[DFT-LDA] MnNbP (Pnma, No. 62), (010) face, 5.4 Å film: net moment = 0.59 μB per atom
[PBE+D3(BJ)] W2Ta2Se5Te3 (P3m1, No. 156), neutral H_i, 36-atom cell: largest shift of a host atom = 0.052 Å
[WC] In (P63/mmc), (0001) surface, 8.1 Å film (remark: doubtful: it includes the strain energy of another functional's geometry): surface energy = 0.39 J/m² [measured: In (I4/mmm): mean surface energy = 0.63 J/m² (generally measured just below the melting point)]
[DFT (PBEsol)] Ir2CeP2 (P4/nmm, No. 129), (100) face, 8.2 Å film: mean distance to the nearest neighbour = 2.458 Å, distance between the film's outermost nuclei = 6.639 Å, shortest distance between two atoms = 2.290 Å
[PET-OMat-S (machine-learned potential)] ZrHf2C3 (P-3m1, No. 164): energy of formation = -0.98 eV per atom
[DFT (PBE)] Al2CoRh (P4/mmm, No. 123), neutral v_Al, 32-atom cell: mean outward shift of the defect site's first shell of neighbours = -0.017 Å, largest shift of a host atom = 0.073 Å
[SevenNet-l3i5 (machine-learned potential)] W2MoN3 (P-6m2), (11-20) surface, 7.1 Å film: surface energy = 1.72 J/m²
[r2SCAN meta-GGA] Ti2SiGeO8 (Immm, No. 71): density = 4.735 g/cm³, mean distance to the nearest neighbour = 1.842 Å, lattice constant a = 5.688 Å, lattice constant b = 6.306 Å, lattice constant c = 6.344 Å, mean distance from Ge to its 6 nearest neighbours = 1.895 Å
[DFT (PBEsol)] PtHfSi2 (Pmn21, No. 31) (remark: without LO-TO splitting): top optical phonon = 353 cm⁻¹
[rev-vdW-DF2] alpha-SnO (P4/nmm, No. 129): density of states within about 0.4 eV of the Fermi level = 0.041 states/eV per atom
[optB88-vdW] CrWNb2N2 (P4mm, No. 99), (110) face, 6.5 Å film (remark: doubtful: it includes the strain energy of another functional's geometry): surface energy = 2.57 J/m²
[r2SCAN meta-GGA] In2Li2RbCs3Cl12 (R3m, No. 160): density = 3.440 g/cm³, mean distance to the nearest neighbour = 2.755 Å, lattice constant a = 7.300 Å, lattice constant c = 36.18 Å, mean distance from Cs to its 12 nearest neighbours = 3.680 Å, mean distance from Rb to its 12 nearest neighbours = 3.674 Å